Computed values

Compound, Functional, Remark, "dTS(ad–Se), shortest, lowest-barrier hop [Å]", hTS of the easiest hop (zero at the clean surface's outermost atom) [Å], Atoms-in-molecules (AIM) charge at the saddle point of the minimum-barrier hop [e], Absolute Hirshfeld spin moment of the adatom at the saddle point of the easiest hop [μB]
a single F adatom on monolayer 1T-PtSe2, r2SCAN+rVV10, may depend on the cell and k-mesh, 2.27, 1.22, -0.64, 0.00